According to r2SCAN+rVV10, ordered In0.75Al0.25Bi (P-42m, #111) has a formation energy of 0.0 eV/atom.
According to r2SCAN+rVV10, the gold indium hafnium oxide AuInHfO5 (P42_12, #90) has a formation energy of -2.0 eV/atom.
At the r2SCAN+rVV10 level, the copper gallium phosphide CuGaP (Pmm2, #25) (no spin) shows a formation energy of -0.3 eV/atom.
At the r2SCAN+rVV10 level, the copper tin tantalum telluride Cu2SnTaTe5 (P-1, #2) shows a formation energy of -0.2 eV/atom.
At the r2SCAN+rVV10 level, the lanthanum niobium sulfide La3NbS5 (C2/m, #12) shows a formation energy of -2.2 eV/atom.
According to r2SCAN+U, ZrTi2O5 (Cmcm) has a formation energy of -3.4 eV/atom.
At the r2SCAN level, FeInAsO (P4/nmm, #129) shows a formation energy of -0.6 eV/atom.
At the r2SCAN level, the lithium titanium vanadium nitride Li2Ti2VN5 (Cc, #9) shows a formation energy of -1.3 eV/atom.
At the r2SCAN level, Ba2AgAu6 (Pm) shows a formation energy of -0.6 eV/atom.
According to r2SCAN, Hf3BN5 (P3) has a formation energy of -1.6 eV/atom.
According to r2SCAN, Fe6GeSi (P4/mmm) has a formation energy of -0.1 eV/atom.
According to r2SCAN, the magnesium zirconium oxide MgZr2O5 (Cmcm, #63) has a formation energy of -3.5 eV/atom.
At the r2SCAN+rVV10 level, the zirconium tin selenide Zr2SnSe5 (P3m1, #156) shows a formation energy of -1.3 eV/atom.
At the r2SCAN+rVV10 level, GeSi2Te5 (P-1, #2) shows a formation energy of 0.0 eV/atom.
At the r2SCANh level, K10MgSc8GeS20 (P2/m, #10) shows a formation energy of -1.9 eV/atom.
At the r2SCAN+U level, the lanthanum titanium oxide LaTi3O6 (P2_12_12_1, #19) shows a formation energy of -3.3 eV/atom.